First-principles data

HSE06 run on Zn8Ir, film with its surfaces parallel to the (100) planes, about 8 Å thick ({110} on the underlying cubic axes), with Cd for the outermost Zn (remark: doubtful) finished: near-Fermi-level density of states (DOS, window half-width ≈ 0.2 eV) = 0.284 states/eV per atom
r2SCAN run on La3SeO3 (space group R-3) finished: heat of formation = -3.28 eV atom⁻¹
BLYP run on In2Ag2Au7 (space group C2/m, #12) (remark: doubtful: it includes the strain energy of another functional's geometry) finished: heat of formation = 0.02 eV atom⁻¹
LDA run on Ru3Cr (space group P63/mmc, #194), (0001) facet, 6.3 Å film finished: calculated band-gap energy = 0.00 eV
r2SCAN run on Na3Fr2I5 (space group C2/m, #12), Mg_Na (6-fold site), 1 in 9 finished: energy of substitution = 2.47 eV
PBEsol run on Ge (space group P43212), Li substituting for Ge (site 1 of 2), 1 in 48 finished: energy of substitution = 1.02 eV
EV93 run on KPbBr3 (space group Cmcm) finished: electron band mass = 0.55 m_e
HSE06 run on FeMnLaSi2 (space group I-4m2, #119) finished: near-Fermi-level density of states (DOS, window half-width ≈ 0.4 eV) = 0.376 states/eV per atom, spin polarization P close to the Fermi level = -27.63 %, largest local spin magnetic moment μ_spin = 3.824 μB